compound & theory & result \\
\hline
a single Mg adatom on Ta(100) & r²SCAN+rVV10 & nearest-neighbor Ta distance at the lowest-energy site 3.01 Å; height h at the preferred adsorption site, above the top atom of the clean surface 1.84 Å; QTAIM (Bader) charge at the minimum-energy site 0.92 e; adatom local spin magnetic moment, magnitude, by Hirshfeld analysis at the energetically most favourable site 0.00 Bohr magnetons \\
a single Zr adatom on bare θ-TaN(0001), ending in Ta & rev-vdW-DF2 & nearest Ta neighbor distance in the transition-state geometry of the most favorable hop 2.74 Å; vertical distance above the clean surface's outermost atom at the saddle of the minimum-barrier hop 2.23 Å; Bader charge at the transition state of the lowest-barrier hop 0.53 e; size of the adatom's Hirshfeld spin moment at the activated state of the easiest hop 1.01 Bohr magnetons \\